Simulation summary

At the r²SCAN level, PbGe<sub>7</sub>SeTe<sub>7</sub> (space group #8) shows a shortest Pb nearest-neighbour distance of 3.057 Å and a maximum distance from Pb to its first-shell neighbors of 3.402 Å.
At the HSE level, Pb<sub>5</sub>HgS<sub>6</sub> (space group #12) shows a shortest Pb nearest-neighbour distance of 2.838 Å and a maximum distance from Pb to its first-shell neighbors of 3.160 Å.
At the r²SCAN level, SnGePb<sub>4</sub> (space group #8) shows a shortest Pb nearest-neighbour distance of 2.749 Å and a maximum distance from Pb to its first-shell neighbors of 3.016 Å.
According to r²SCAN, Pb3Sn3Se4Te2 (space group C2/m) has a shortest Pb nearest-neighbour distance of 3.019 Å and a maximum distance from Pb to its first-shell neighbors of 3.177 Å.